Compound  Space group  Case  Theory  Remark  E_bind (> 0 attractive, < 0 repulsive) [eV]
Al  #225  substitutional-interstitial Cu-O pair (Cu on the Al site), 108-site supercell, pair distance 2.17 Å, no shared host neighbors, O coordinated to 3 Al  PBEsol on rescaled r2SCAN geometries  not checked against measurements; takes r2SCAN's k-mesh correction, which is too large for this functional  -0.273